{"compound": "Nb4TaSe4", "space_group": "I4/m", "method": "DFT-r2SCAN", "E_f [eV/atom]": -0.77}
{"compound": "SnSi3S6", "space_group": "R3", "method": "DFT (LDA)", "E_f [eV/atom]": -0.61}
{"compound": "La4AsPTe2", "space_group": "Pmm2", "method": "PET-OMAD-S (machine-learned potential)", "E_f [eV/atom]": -1.47}
{"compound": "Bi2MgSr2", "space_group": "Cmc21", "method": "PET-MAD-S 1.6 (machine-learned potential)", "E_f [eV/atom]": -0.98}
{"compound": "CdCa2As2", "space_group": "Cmc21", "method": "GAM", "remark": "doubtful: it includes the strain energy of another functional's geometry", "E_f [eV/atom]": -0.49}
{"compound": "BiF2Cl", "space_group": "Cmcm", "method": "vdW-DF3-opt1", "remark": "doubtful: it includes the strain energy of another functional's geometry", "E_f [eV/atom]": -2.08}
{"compound": "PbSn5Se8", "space_group": "C2/m", "method": "rVV10", "E_f [eV/atom]": -0.39}
{"compound": "Ba2GaSnAs", "space_group": "P21/m", "method": "DFT-HSE06", "remark": "doubtful: it includes the strain energy of another functional's geometry", "E_f [eV/atom]": -0.87}
{"compound": "Pd2YSb", "space_group": "P63/mmc", "method": "SevenNet-0 (machine-learned potential)", "E_f [eV/atom]": -0.94}
{"compound": "CuI2Cl", "space_group": "P21/m", "method": "DFT (LDA)", "E_f [eV/atom]": -0.72}
{"compound": "InGa4NAs4", "space_group": "Cm", "method": "r2SCAN+D3(BJ)-ATM", "E_f [eV/atom]": -0.31}
{"compound": "Al2Ga3As4Sb", "space_group": "Cm", "method": "DFT (LDA)", "remark": "doubtful: it includes the strain energy of another functional's geometry", "E_f [eV/atom]": -0.33}
{"compound": "Ti3Zr2C5", "space_group": "Immm", "method": "DFT-HSE06", "remark": "doubtful: it includes the strain energy of another functional's geometry", "E_f [eV/atom]": -0.94}
{"compound": "Ca3SrO12", "space_group": "C2", "method": "DFT-HSE06", "E_f [eV/atom]": -1.44}
{"compound": "GaAuSe2", "space_group": "I-42m", "method": "DFT-PBEsol", "E_f [eV/atom]": -0.31}
{"compound": "RhIrMnHf", "space_group": "F-43m", "method": "DFT-r2SCAN", "remark": "doubtful: it includes the strain energy of another functional's geometry", "E_f [eV/atom]": -0.81}
{"compound": "AuPd5", "space_group": "C2/m", "method": "PET-OMat-S (machine-learned potential)", "E_f [eV/atom]": -0.03}
{"compound": "Ga2Y3Ge2", "space_group": "C2/m", "method": "DFT-r2SCAN", "E_f [eV/atom]": -0.86}
{"compound": "Cu2Pd3AgTa2", "space_group": "I4/mmm", "method": "DFT-PBEsol", "E_f [eV/atom]": -0.16}
{"compound": "CdLiCsO2", "space_group": "P-1", "method": "DFT-HSE06", "E_f [eV/atom]": -1.30}
{"compound": "Co4Nb2TiGe4", "space_group": "Imm2", "method": "DFT-PBEsol", "E_f [eV/atom]": -0.47}
{"compound": "Al2InAg3Se6", "space_group": "I-4", "method": "OFR2", "remark": "doubtful: it includes the strain energy of another functional's geometry", "E_f [eV/atom]": -0.58}
{"compound": "Sn4Au5", "space_group": "I4/m", "method": "DFT-r2SCAN", "E_f [eV/atom]": -0.01}
{"compound": "ScHfAg4", "space_group": "P4/mmm", "method": "PET-OMAD-S (machine-learned potential)", "E_f [eV/atom]": -0.20}